Computed values

We ran r²SCAN on tetragonal CuFePd$_{2}$ [I4/mmm, no. 139] and found that its shear modulus is 68.4 GPa, its Young's modulus is 182 GPa, its Poisson ratio is 0.33, its density is 10.2 g/cm³, its hydrostatic bulk modulus is 181 GPa and its universal anisotropy index is 1.5.
In the lab, CaBr2·6H2O (P321) shows a density of 2194 kg/m³ (297 K). When trigonal CaBr$_{2}$·6H$_{2}$O [P321, no. 150] is calculated with r2SCAN+rVV10, the shear modulus is 11.6 GPa, the Young's modulus is 30.4 GPa, the Poisson ratio is 0.30, the density is 2.33 g/cm³, the hydrostatic bulk modulus is 25.3 GPa and the universal anisotropy index is 0.33.
When hexagonal Nd$_{2}$Tl [P6$_{3}$/mmc, no. 194] is calculated with r²SCAN, the shear modulus is 21.0 GPa, the Young's modulus is 55.3 GPa, the Poisson ratio is 0.32, the density is 8.79 g/cm³, the hydrostatic bulk modulus is 49.6 GPa and the universal anisotropy index is 1.1.
When trigonal B$_{7}$FFe$_{3}$O$_{13}$ boracite is calculated with r2SCAN+U, the shear modulus is 80.6 GPa, the Young's modulus is 205 GPa, the Poisson ratio is 0.27, the density is 3.48 g/cm³, the hydrostatic bulk modulus is 147 GPa and the universal anisotropy index is 0.29.
When trigonal N$_{3}$Y$_{2}$Zr [P$\bar{3}$m1, no. 164] is calculated with r²SCAN, the shear modulus is 147 GPa, the Young's modulus is 354 GPa, the Poisson ratio is 0.21, the density is 6.33 g/cm³, the hydrostatic bulk modulus is 200 GPa and the universal anisotropy index is 0.02.
When Zr5Ru6Sb [Immm] is calculated with r²SCAN, the shear modulus is 82.1 GPa, the Young's modulus is 216 GPa, the Poisson ratio is 0.32, the density is 9.57 g/cm³, the hydrostatic bulk modulus is 196 GPa and the universal anisotropy index is 0.02.
When trigonal Ba$_{3}$Fe$_{2}$O$_{9}$Rh [P$\bar{3}$m1, no. 164] is calculated with r2SCAN+U, the shear modulus is 69.7 GPa, the Young's modulus is 179 GPa, the Poisson ratio is 0.29, the density is 6.53 g/cm³, the hydrostatic bulk modulus is 140 GPa and the universal anisotropy index is 0.84.
We ran r²SCAN on trigonal C$_{2}$Ca$_{2}$Ir [P$\bar{3}$m1, no. 164] and found that its shear modulus is 31.3 GPa, its Young's modulus is 83.4 GPa, its Poisson ratio is 0.33, its density is 5.34 g/cm³, its hydrostatic bulk modulus is 70.5 GPa and its universal anisotropy index is 12.
When V2Mn12P7 [P-6] is calculated with r²SCAN, the shear modulus is 88.3 GPa, the Young's modulus is 217 GPa, the Poisson ratio is 0.23, the density is 6.17 g/cm³, the hydrostatic bulk modulus is 131 GPa and the universal anisotropy index is 0.11.
When orthorhombic MgS$_{5}$Sr$_{2}$Zr [Cmc2$_{1}$, no. 36] is calculated with r²SCAN, the shear modulus is 25.2 GPa, the Young's modulus is 62.1 GPa, the Poisson ratio is 0.23, the density is 3.51 g/cm³, the hydrostatic bulk modulus is 37.0 GPa and the universal anisotropy index is 0.73.
We ran r²SCAN on tetragonal CuInPt [P4/nmm, no. 129] and found that its shear modulus is 23.6 GPa, its Young's modulus is 66.9 GPa, its Poisson ratio is 0.42, its density is 12.4 g/cm³, its hydrostatic bulk modulus is 139 GPa and its universal anisotropy index is 1.0.
We ran r²SCAN on tetragonal Bi$_{2}$FeNiTi$_{2}$ [I$\bar{4}$2d, no. 122] and found that its shear modulus is 56.5 GPa, its Young's modulus is 142 GPa, its Poisson ratio is 0.25, its density is 9.43 g/cm³, its hydrostatic bulk modulus is 95.1 GPa and its universal anisotropy index is 0.19.
We ran r²SCAN on orthorhombic Au$_{4}$Pd$_{3}$Zr [Immm, no. 71] and found that its shear modulus is 48.8 GPa, its Young's modulus is 133 GPa, its Poisson ratio is 0.36, its density is 14.8 g/cm³, its hydrostatic bulk modulus is 163 GPa and its universal anisotropy index is 0.57.
We ran r²SCAN on tetragonal InRh$_{4}$Zn$_{2}$Zr [P4/mmm, no. 123] and found that its shear modulus is 75.8 GPa, its Young's modulus is 200 GPa, its Poisson ratio is 0.32, its density is 10.3 g/cm³, its hydrostatic bulk modulus is 186 GPa and its universal anisotropy index is 0.26.
We ran r²SCAN on cubic Ca$_{8}$N$_{5}$ [F$\bar{4}$3m, no. 216] and found that its shear modulus is 25.7 GPa, its Young's modulus is 67.0 GPa, its Poisson ratio is 0.31, its density is 2.45 g/cm³, its hydrostatic bulk modulus is 57.5 GPa and its universal anisotropy index is 1.1.
We ran r²SCAN on monoclinic CoSi$_{3}$Zr$_{3}$ [C2/m, no. 12] and found that its shear modulus is 103 GPa, its Young's modulus is 253 GPa, its Poisson ratio is 0.23, its density is 6.00 g/cm³, its hydrostatic bulk modulus is 156 GPa and its universal anisotropy index is 0.17.